rhombohedral Bi₈Cd₁₆Sb₇AsO₄₈ (space group No. 146) by r2SCANh (remark: with spin-orbit coupling) => signed distance to the hull of all other phases (positive above) 53 meV per atom
cubic CoSbS (space group No. 198) by r2SCAN+rVV10 => signed distance to the hull of all other phases (positive above) 17 meV per atom
SnSb3 (space group R-3m) by DFT-r2SCAN => signed distance to the hull of all other phases (positive above) 44 meV per atom, cohesive energy (E_coh) 2.69 eV per atom, density of states at the Fermi level 0.39 per eV per atom
triclinic Bi₁₇Sc₆SbO₃₆ (space group No. 1) by r2SCANh (remark: with spin-orbit coupling) => signed distance to the hull of all other phases (positive above) 87 meV per atom